DFT results

r2SCAN+U+rVV10 gives KCuMnCl₅ (potassium copper manganese chloride) in C2/c an average K Bader charge of 0.87 e, an average Cu Bader charge of 0.97 e, an average Mn Bader charge of 1.49 e and an average Cl Bader charge of -0.67 e.